Simulation summary

PET-OMat-S (machine-learned potential) predicts that rhombohedral HfMo2N4Zr (R3m) has a Hill-averaged shear modulus GH of 63.24 GPa, a Young's modulus E in the Hill approximation of 175.6 GPa, a C11 of 338.4 GPa, a C12 of 240.1 GPa, a C13 of 221.1 GPa and a C33 of 328.0 GPa.
DFT (PBEsol) predicts that Ni2Cu7 (Immm) has an average volume per atom of 11.1 Å^3/atom.
HSE06 hybrid DFT predicts that triclinic As2Fe3O8 (P-1) (-2% biaxial strain in the (001) plane) has a highest spin moment of any atom of 3.535 μB, an E(ε) − E(0) of 5.321 meV/atom and a mean in-plane stress (negative in compression) of -3.180 GPa.
rVV10 gives hexagonal CHI3 (P6_3) (at 8 GPa) an average volume per atom of 22.1 Å^3/atom.
DFT (PBEsol) predicts that monoclinic Fe9Ge (C2/m) (+2.4% uniaxial strain along [001], other dimensions held) has a magnetization M of 2.04 μB per atom.
DFT (PBEsol) gives Sc2OsNi (P4/mmm) a ΔHf of -0.47 eV atom⁻¹.
MACE-MPA-0 (machine-learned potential) gives monoclinic Mo5Ta2 (C2/m) a Hill-averaged shear modulus GH of 111.5 GPa, a Young's modulus E in the Hill approximation of 299.1 GPa, a Poisson's ratio (Hill) of 0.341, a longitudinal sound velocity vl (polycrystalline) of 6.143 km s⁻¹, a S-wave velocity of the polycrystalline material of 3.018 km s⁻¹ and a θD from elastic constants of 397.9 K.
DFT (PBEsol) predicts that monoclinic HfS6Ti2 (C2/m) has a ΔHf of -1.23 eV atom⁻¹.
DFT (PBEsol) gives monoclinic AsSbSeTe2 (C2) (at 2 GPa) an a-axis lattice constant of 10.10 Å, a b lattice parameter of 7.598 Å, a cell parameter along the c axis of 7.135 Å, a volumetric mass density of 6.695 g/cm3, a ⟨dNN⟩ of 2.630 Å and a shortest bond length from Se to its first coordination sphere of 2.433 Å.
r2SCAN meta-GGA gives Ti2Ir2Co2ZnGa (P-4m2) a ΔHf of -0.64 eV atom⁻¹.
PET-OMat-S (machine-learned potential) gives orthorhombic Ba2Bi2Sn (Cmc2_1) a Hill-averaged shear modulus GH of 10.87 GPa, a Young's modulus E in the Hill approximation of 28.13 GPa, a Poisson's ratio (Hill) of 0.293, a longitudinal sound velocity vl (polycrystalline) of 2.401 km s⁻¹, a S-wave velocity of the polycrystalline material of 1.298 km s⁻¹ and a θD from elastic constants of 124.3 K.
PET-MAD-S 1.6+D3(BJ) (machine-learned potential) gives trigonal AlGa7Se6Te2 (P3m1) (+2% uniaxial strain along [1-100]) an average volume per atom of 26.1 Å^3/atom.
r2SCAN meta-GGA gives AuPTe (Cm) (+2.4% uniaxial strain along [010]) (remark: doubtful: it relaxed to a cell whose proportions differ from the given one's by over 8%) a mean density of states in a window of roughly ±0.2 eV centred on EF of 0.237 states/eV per atom, an average vF of 6.491 10⁵ m/s, an E(ε) − E(0) of 4.829 meV/atom and a uniaxial stress (tension positive) of 2.637 GPa.
r2SCAN meta-GGA gives tetragonal Cr2Si2Y (I4/mmm) (+2% biaxial strain in the (001) plane) a mean density of states in a window of roughly ±0.2 eV centred on EF of 0.426 states/eV per atom and a highest spin moment of any atom of 2.667 μB.
r2SCAN+rVV10 predicts that Mg4SnS3Te2 (R3m) has an electron effective mass of 0.31 m_0.
DFT-LDA predicts that SrWPO2 (P4/mmm) (at 4 GPa) has a mean density of states in a window of roughly ±0.2 eV centred on EF of 0.254 states/eV per atom.
GW (G0W0@HSE06) gives C4H11NO2S (Pmn21) (+3.38% shear strain between [100] and [001]) a calculated energy gap of 9.37 eV.
DFT (PBEsol) gives monoclinic Ag5CuSn2 (Pm) (-1.5% uniaxial strain along [001], other dimensions held) a mean density of states in a window of roughly ±0.2 eV centred on EF of 0.258 states/eV per atom.
r2SCAN meta-GGA predicts that Zn2PbTe4 (I-42m) (on the lattice of Zn2GeTe4) has a ⟨dNN⟩ of 2.668 Å and a Pb-site bond length averaged over the 4 nearest neighbours of 2.887 Å.
r2SCAN meta-GGA predicts that orthorhombic Hg4Se2SnTe3 (Imm2) has a volumetric mass density of 8.947 g/cm3, a ⟨dNN⟩ of 2.921 Å, an a-axis lattice constant of 4.257 Å, a b lattice parameter of 5.913 Å, a cell parameter along the c axis of 21.55 Å and a Hg-site bond length averaged over the 6 nearest neighbours of 3.019 Å.
HSE06 hybrid DFT gives monoclinic FeSi2Zr2 (C2/m) a lowest zone-centre optic mode frequency (negative when imaginary) of 126.8 cm⁻¹.
MACE-MPA-0 (machine-learned potential) gives Pd3InSn2Sb6 (R-3) an average volume per atom of 25.2 Å^3/atom.
DFT (PBEsol) gives monoclinic Ag2MnSb2Se6 (C2/m) a magnetization M of 0.31 μB per atom.
r2SCAN meta-GGA predicts that tetragonal AlBa4Ga3Mg4 (I4mm) (+0.75% uniaxial strain along [110]) has an E(ε) − E(0) of 0.279 meV/atom and a uniaxial stress (tension positive) of 0.436 GPa.